- Ba2AuP in Fm-3m, -0.75% biaxial strain in the (111) plane: r2SCAN minimum optical phonon frequency ω$_{min}$ at the Γ point (imaginary modes negative) 61.88 cm-1, average electronic part of the relative permittivity 14.77, orientationally averaged refractive index in the long-wavelength limit 3.843
- TiMoN$_{2}$ in P$\bar{6}$: PET-OMAD-S (machine-learned potential) minimum optical phonon frequency ω$_{min}$ at the Γ point (imaginary modes negative) 194.4 cm-1
- AlB$_{3}$P$_{4}$ in R3m: PBEsol minimum optical phonon frequency ω$_{min}$ at the Γ point (imaginary modes negative) 96.55 cm-1
- TiTa$_{4}$Mo in C2/m, +0.75% uniaxial strain along [100]: PBEsol minimum optical phonon frequency ω$_{min}$ at the Γ point (imaginary modes negative) 102.1 cm-1